| Crystal | Space group | Case | Method | Result |
|---|---|---|---|---|
| chalcopyrite CdSiAs2 | I-42d | +2% biaxial strain in the (100) plane, other dimensions held | HISS | wavenumber of the lowest-lying optical phonon at the Brillouin zone centre (negative if imaginary) 61.23 cm^-1 |
| AgRbS | P6_3/mmc | - | PET-OMat-S+D3(BJ) (machine-learned potential) | wavenumber of the lowest-lying optical phonon at the Brillouin zone centre (negative if imaginary) 51.03 cm^-1 |
| Ag2LaGeSi | I4mm | - | SevenNet-l3i5 (machine-learned potential) | wavenumber of the lowest-lying optical phonon at the Brillouin zone centre (negative if imaginary) 68.84 cm^-1 |
| AgSrO2 | P4/mmm | -0.8% axial strain in the [001] direction | DFT (r2SCAN) | wavenumber of the lowest-lying optical phonon at the Brillouin zone centre (negative if imaginary) 98.52 cm^-1 |
| Mo2SnP | Pmn21 | - | PET-MAD-S 1.6 (machine-learned potential) | wavenumber of the lowest-lying optical phonon at the Brillouin zone centre (negative if imaginary) 25.60 cm^-1 |
| RbF2 | I4/mmm | +2% axial strain in the [100] direction | DFT (PBEsol) | wavenumber of the lowest-lying optical phonon at the Brillouin zone centre (negative if imaginary) 85.99 cm^-1 |
| CuRh2Si2 | P4/mbm | - | DFT (PBEsol) | wavenumber of the lowest-lying optical phonon at the Brillouin zone centre (negative if imaginary) 38.91 cm^-1; electron mean free path λ (300 K) 8.840 nm |
| SnMnNa2Cl6 | R3 | - | DFT (PBEsol) | wavenumber of the lowest-lying optical phonon at the Brillouin zone centre (negative if imaginary) 71.89 cm^-1 |
| Al3Ru2 | I4/mmm | -1% axial strain in the [100] direction | PET-OMat-S (machine-learned potential) | wavenumber of the lowest-lying optical phonon at the Brillouin zone centre (negative if imaginary) 142.1 cm^-1 |
| Ga2MgSeSTe2 | P1 | - | DFT (r2SCAN) | wavenumber of the lowest-lying optical phonon at the Brillouin zone centre (negative if imaginary) 63.55 cm^-1; average ε_∞ 6.518; n_avg (long-wavelength limit, mean over directions) 2.553 |
| KAl2NbO6 | C2/m | - | DFT (r2SCAN) | wavenumber of the lowest-lying optical phonon at the Brillouin zone centre (negative if imaginary) -119.0 cm^-1; average ε_∞ 3.526; n_avg (long-wavelength limit, mean over directions) 1.878 |
| ordered Cs0.5KRb0.5AuP | Pm | - | hybrid DFT (HSE06) | wavenumber of the lowest-lying optical phonon at the Brillouin zone centre (negative if imaginary) 32.36 cm^-1 |
| Ir2ZrCa | P4/mmm | -4.5% equibiaxial strain in (001) | hybrid DFT (HSE06) | wavenumber of the lowest-lying optical phonon at the Brillouin zone centre (negative if imaginary) 89.76 cm^-1 |
| IrPdCuAl | F-43m | -1% uniaxial strain along [110] | hybrid DFT (HSE06) | wavenumber of the lowest-lying optical phonon at the Brillouin zone centre (negative if imaginary) 157.9 cm^-1 |
| PbZn3TeSSe2 | Cm | - | DFT (r2SCAN) | wavenumber of the lowest-lying optical phonon at the Brillouin zone centre (negative if imaginary) 54.60 cm^-1; average ε_∞ 7.872; n_avg (long-wavelength limit, mean over directions) 2.806 |
| trigonal BaSi2 | P-3m1 | +1.5% biaxial strain in the (10-10) plane, other dimensions held | SevenNet-0 (machine-learned potential) | wavenumber of the lowest-lying optical phonon at the Brillouin zone centre (negative if imaginary) 75.37 cm^-1 |
| CrIrS | Cmcm | - | rVV10 | wavenumber of the lowest-lying optical phonon at the Brillouin zone centre (negative if imaginary) 113.9 cm^-1 |
| Pt3HfSc2 | Immm | - | DFT (PBEsol) | wavenumber of the lowest-lying optical phonon at the Brillouin zone centre (negative if imaginary) 67.34 cm^-1 |
| NiZnYGe2 | I-4m2 | - | SevenNet-0 (machine-learned potential) | wavenumber of the lowest-lying optical phonon at the Brillouin zone centre (negative if imaginary) -56.17 cm^-1 |
| Sr2SiN2F2 | P-3m1 | - | DFT (PBEsol) | wavenumber of the lowest-lying optical phonon at the Brillouin zone centre (negative if imaginary) 68.63 cm^-1; average ε_∞ 3.384; n_avg (long-wavelength limit, mean over directions) 1.839 |
| ScLi3As2 | P-3m1 | - | PET-OMat-S (machine-learned potential) | wavenumber of the lowest-lying optical phonon at the Brillouin zone centre (negative if imaginary) 124.1 cm^-1 |
| Rh6TiW | P-6m2 | - | DFT (PBEsol) | wavenumber of the lowest-lying optical phonon at the Brillouin zone centre (negative if imaginary) 120.4 cm^-1; phonon contribution to the basal-plane electrical resistivity at 300 K 13.12 uOhm cm; phonon contribution to the c-axis resistivity at 300 K 11.94 uOhm cm; e-ph coupling constant 0.289; electron mean free path λ (300 K) 9.143 nm |
| PdAu2Zn2 | R-3m | -1% biaxial strain in the (0001) plane | hybrid DFT (HSE06) | wavenumber of the lowest-lying optical phonon at the Brillouin zone centre (negative if imaginary) 97.46 cm^-1 |
| AgGaSSe | I212121 | - | DFT (r2SCAN) | wavenumber of the lowest-lying optical phonon at the Brillouin zone centre (negative if imaginary) 14.67 cm^-1 |
| Pt2Mo-type VNi2 | Immm | +1% uniaxial strain along [001] | PET-OMAD-S (machine-learned potential) | wavenumber of the lowest-lying optical phonon at the Brillouin zone centre (negative if imaginary) 189.2 cm^-1 |
| Ag3Cd2 | Immm | - | DFT (r2SCAN) | wavenumber of the lowest-lying optical phonon at the Brillouin zone centre (negative if imaginary) 52.15 cm^-1 |
| Ga2Al2BP5 | R3m | +1% biaxial strain in the (10-10) plane | DFT (PBEsol) | wavenumber of the lowest-lying optical phonon at the Brillouin zone centre (negative if imaginary) 64.45 cm^-1 |
| SiSSe | Ima2 | - | r²SCAN+D3(BJ) | wavenumber of the lowest-lying optical phonon at the Brillouin zone centre (negative if imaginary) 63.94 cm^-1 |
| calcium indium oxide | Cmcm | - | r²SCAN+D3(BJ)-ATM | wavenumber of the lowest-lying optical phonon at the Brillouin zone centre (negative if imaginary) 55.01 cm^-1; average ε_∞ 4.225; n_avg (long-wavelength limit, mean over directions) 2.056 |
| Sn2Si2CGe3 | Amm2 | under an applied pressure of 2 GPa | DFT (PBEsol) | wavenumber of the lowest-lying optical phonon at the Brillouin zone centre (negative if imaginary) 36.60 cm^-1 |
| Cu3S2 | R32 | - | DFT (r2SCAN) | wavenumber of the lowest-lying optical phonon at the Brillouin zone centre (negative if imaginary) 113.7 cm^-1 |
| CoCsS2 | Immm | - | DFT (PBEsol) | wavenumber of the lowest-lying optical phonon at the Brillouin zone centre (negative if imaginary) 31.24 cm^-1 |